monoclinic W4As3Te2I3 [Pm, #6] by r²SCAN+rVV10 → calculated VBM–CBM gap 0.00 eV
hexagonal CoSi [P6_3/mmc, #194], relaxed from the NiAs structure type by LDA → DOS within ~0.2 eV of E_F 0.479 states/eV per atom, Fermi velocity averaged over the Fermi surface 5.438 10⁵ m/s, total-energy difference E − E_P213 254.1 meV per atom
rhombohedral GeBiSbTe4 [R3m, #160], [1-100]–[11-20] shear strain: +3% by rev-vdW-DF2 → average nearest-neighbor distance 2.994 angstrom, minimum first-shell coordination distance d_min of Sb 3.018 angstrom, distance from Sb to its farthest first-shell neighbor 3.175 angstrom
monoclinic ordered Na0.5Li0.5MnS2 [Pm, #6] by GGA-PBE → volume per atom 21.8 Å^3/atom
monoclinic ordered W0.25Mo0.75S0.75Te1.25 [Cm, #8] by r²SCAN+rVV10 → formation energy per atom -0.52 eV atom⁻¹
hexagonal GaN [P6_3/mmc, #194] by LDA → bulk modulus 178 GPa; vs experiment: GaN (hexagonal, P63mc): bulk modulus = 188 GPa
monoclinic ordered PbS0.9Se0.1 [C2/m, #12], ε_[001] = +3%, uniaxial by GGA-PBEsol → volume per atom 26.2 Å^3/atom
PdPtF6 [R-3] by GGA-PBE (remark: doubtful) → calculated VBM–CBM gap 0.00 eV